DFT results

* beta-Ga2O3 [C2/m], Te on O's site, charge +1, spin 1/2, on the O site with 3 Ga at a mean 1.91 Å, about Cs symmetry, nucleus: Ga with 4 O at 1.82 to 1.89 Å, 3.12 Å from the atom with the most spin, mean of 2 alike: PBEsol on HSE06 geometries (remark: this charge is never the stable one) ⁶⁹Ga quadrupole coupling constant 18.2 MHz, N↑ − N↓ in the atom's Voronoi cell 0.010 electrons
* wurtzite gallium nitride [P63mc, No. 186], substitutional Sc on the Ga site adjacent to a vacant N site, charge +2, spin 1/2, about Cs symmetry, nucleus: Ga with 4 N at 1.92 to 2.00 Å, 6.04 Å from the atom with the most spin, mean of 2 alike: PBEsol on HSE06 geometries ⁶⁹Ga quadrupole coupling constant 17.4 MHz, N↑ − N↓ in the atom's Voronoi cell 0.004 electrons